Simulation summary

We ran GGA-PBE on Ba2TiNbO6 [Fm-3m] and found that its density of states within about 0.4 eV of the Fermi energy is 0.227 states/eV per atom.